Sn4HgSe5 [I4/mmm]
functional: PET-OMat-S (machine-learned potential)
remark: without LO-TO splitting
ω_max(Γ): 123 1/cm